When Cr substituting for Cu (site 1 of 2) in CuPtF6 in P-1 (1 in 6) is calculated with r2SCAN, the net spin moment of the cell is 7 μB.
When MgHfAs2 (magnesium hafnium arsenide) in R-3m is calculated with TM (remark: doubtful: it includes the strain energy of another functional's geometry), the formation energy is -0.8 eV/atom.
When a neutral N vacancy defect (Vac_{N}) (next to 2 Al and 2 In) in In2GaAl2N5 (indium gallium aluminum nitride) in I-4m2 (50-atom cell, from the pure elements) is calculated with BEEF-vdW (remark: doubtful: it includes the strain energy of another functional's geometry), the formation energy is 2.8 eV.
We ran PBEsol on a (11-20) thin film of Ta4SnC2P (about 8 Å thick (on the ordered crystal's own axes)) and found that its work function is 4.2 eV.
When Nb4WGe3 (niobium tungsten germanide) in I4/mcm is calculated with PET-OMat-S (machine-learned potential), the elastic constant C44 is 73.04 GPa, the Poisson's ratio (Hill average) is 0.281, the longitudinal speed of sound in a polycrystal is 5.686 km/s, the transverse speed of sound in a polycrystal is 3.137 km/s and the elastic Debye temperature is 407.6 K.
We ran optB86b-vdW on a neutral vanadium-on-Sc antisite defect in ScV3B8 (scandium vanadium boride) in P6/mmm (48-atom cell, from the pure elements) (remark: doubtful: it includes the strain energy of another functional's geometry) and found that its formation energy is 1.0 eV.
We ran r2SCAN on the (010) surface of AgGa4Al3 in C2/m (5.8 Å film) (remark: doubtful: the cells may differ in a second way, such as a distortion that only some of them made, so their differences needn't come from the stated change) and found that its work function is 4.3 eV.
When Ag2SeS3Ta2O14 in Pm is calculated with HSE06+D3, the calculated band gap is 3.8 eV.
When a (001) film of Mg3PtPd (about 9 Å thick ({110} on the underlying tetragonal axes)) is calculated with PBEsol, the lattice constant a is 4.563 Å, the lattice constant b is 15.89 Å, the mean distance to the nearest neighbour is 2.645 Å and the height between the outermost atoms is 7.190 Å.
When the (10-10) surface plane of V5Cr intermetallic in P63/mmc (8.5 Å film) is calculated with r2SCAN, the density of states within about 0.2 eV of the Fermi level is 1.063 states/eV per atom.
We ran LDA on MnAl2Ge in Cmcm and found that its density of states within about 0.2 eV of the Fermi level is 0.534 states/eV per atom, its largest spin moment on one atom is 0.000 μB and its spin polarisation near the Fermi level is -42.65 %.
When LaLuO3 (lanthanum lutetium oxide) in P3m1 is calculated with PBEsol, the formation energy is -3.5 eV/atom.
When the (101) surface plane of Ti5GaSb2 (titanium gallium antimonide) in I4/mcm (4.6 Å film) is calculated with PBEsol, the work function is 4.0 eV.
When a neutral W vacancy (site 1 of 4) in Ta2W4Mo in Cm (28-atom cell, from the pure elements) is calculated with r2SCAN+SOC (remark: doubtful: it includes the strain energy of another functional's geometry), the formation energy is 4.4 eV.
We ran r2SCAN on Mg3Y2Co2 in Cmmm and found that its lattice constant a is 3.692 Å, its lattice constant b is 20.95 Å and its lattice constant c is 3.902 Å.
When SrGeV2O8 (110) in C2/m (9.2 Å film) is calculated with r2SCAN, the electron affinity is 5.7 eV.
We ran PBEsol on the (0001) surface of NpBr3 in P63/m (4.4 Å film) and found that its net magnetic moment is 1.0 μB/atom.
We ran r2SCAN+rVV10 on CsFeI4 (cesium iron iodide) in P21/c (remark: not the ground state) and found that its largest spin moment on one atom is 3.718 μB.
We ran HSEsol on the (10-10) surface plane of Zr3CoAl3Sn2 intermetallic in P-62m (18.1 Å film) and found that its calculated band gap is 0.0 eV.
When Ni4CuSe8 (nickel copper selenide) in F-43m is calculated with SevenNet-0 (machine-learned potential) (remark: without LO-TO splitting), the highest zone-center phonon frequency is 251 cm-1.
When the (110) surface of PtGaGe in F-43m (8.4 Å film) is calculated with PBEsol (remark: doubtful), the density of states within about 0.2 eV of the Fermi level is 0.512 states/eV per atom.
We ran PBEsol on Ag2CuSbSe4 in I-42m and found that its calculated band gap is 0.0 eV.
When Ga7Te10 in R32 is calculated with HSE06, the calculated widest gap near the Fermi level is 1.624 eV and the calculated gap between filled and empty levels is 1.624 eV.
We ran PBEsol on MgYPdAg intermetallic in F-43m and found that its density of states within about 0.2 eV of the Fermi level is 0.628 states/eV per atom, its mean Fermi velocity is 6.065 10⁵ m/s, its shear modulus (Hill average) is 20.51 GPa, its Young's modulus (Hill average) is 57.00 GPa, its elastic constant C11 is 113.2 GPa and its elastic constant C12 is 72.40 GPa.
When the (110) surface plane of LaCoPdP2 (lanthanum cobalt palladium phosphide) in P4/nmm (8.2 Å film) is calculated with LDA (remark: doubtful: it includes the strain energy of another functional's geometry), the surface energy is 1.6 J/m2.
We ran HSE06 on Zr3C2N (10-10) in P-3m1 (8.5 Å film) and found that its density of states within about 0.2 eV of the Fermi level is 0.412 states/eV per atom.
When ordered Sc0.875Al0.125N in Pmmm is calculated with r2SCAN, the lattice constant a is 3.147 Å, the lattice constant b is 6.291 Å and the lattice constant c is 8.908 Å.
When ordered In0.5Al0.5Se in I4/mcm is calculated with PBEsol, the formation energy is -0.7 eV/atom.
When substitutional Cr on the W site (Cr_{W}) in delta-WN in P-6m2 (1 in 18) is calculated with PBEsol+DMFT, the largest lasting moment of a d shell in the paramagnet is 3.253 μB and the largest instantaneous moment of a d shell is 3.564 μB.
We ran PBEsol on MgGa2 in I4/mmm and found that its lowest optical phonon at the zone centre (negative if imaginary) is 91.83 cm⁻¹.
When Mg substituting for V in alpha-Sr2VO4 in I4/mmm (1 in 5) is calculated with PBEsol+DMFT, the largest lasting moment of a d shell in the paramagnet is 0.417 μB and the largest instantaneous moment of a d shell is 1.491 μB.
We ran r2SCAN on Cd3Zn2SeTe4 in R3m and found that its lattice constant a is 4.446 Å and its lattice constant c is 54.73 Å.